Calculated properties

formula	space group	system	theory	remark	result
β-Ga2O3	C2/m	Al on Ga's site next to In on Ga's site, charge 0, on the Ga site with 6 O at 1.94 to 2.07 Å	r2SCAN	such values missed their lab check, which had only other elements	initial-state Ga 2p binding-energy shift from the perfect crystal (one atom 2.7 Å from the defect's centre) 0.03 eV; initial-state Ga 2p binding-energy shift from the perfect crystal (one atom 4.0 Å from the defect's centre) 0.00 eV; initial-state Ga 2p binding-energy shift from the perfect crystal (one atom 4.5 Å from the defect's centre) -0.01 eV; initial-state Ga 2p binding-energy shift from the perfect crystal (one atom 4.6 Å from the defect's centre) -0.03 eV
a single Nb adatom on monolayer 1T-SnS2	-	-	HSE06+D3(BJ)//r2SCAN+rVV10	the same calculation in r2SCAN+rVV10 missed its lab check on metal adatoms	adsorption energy from the free atom (negative if bound) -5.889 eV
otherwise H-covered Ge(110)	-	reaction GeH3SiH3(g) → GeH2SiH3* + H* (dissociative adsorption) at two bonded surface atoms (bare Ge and bare Ge), 1.36 nm² cell	rev-vdW-DF2//r2SCAN+rVV10	not checked against measurements	adsorption energy before reaction (negative if bound) -0.38 eV; reaction energy (from the separated reactants to the product) -1.43 eV
amorphous In-Ga-Zn oxide (In:Ga:Zn = 10:1:1)	-	O atom (bonded to 4 In; 3.31 Å from the defect) at an O vacancy (charge +2; the missing O was bonded to 3 In and 1 Ga; nearest metals Ga at 2.0 Å, In at 2.3 Å, In at 2.4 Å, In at 2.9 Å and In at 3.5 Å)	r2SCAN	not checked against measurements; a learned potential made the glass; includes a lasting rearrangement of the glass; without the cell's charged background, about 0.2 eV higher per unit of positive charge; with the core hole its sign may differ	initial-state O 1s binding-energy shift (relative to its element's mean in the defect-free film) -0.11 eV; initial-state O 1s binding-energy shift (relative to the same atom without the defect) -0.17 eV